First-principles data

With PBEsol, we obtain for Ti at the (10-12)[1-210] symmetric tilt boundary in hexagonal close-packed Ru (solute coverage 1.46 atoms/nm²) (remark: the same calculation in r2SCAN missed its lab check) an impurity segregation energy at its preferred segregation site, relative to its preferred site in bulk ruthenium (negative if bound) of -0.41 eV.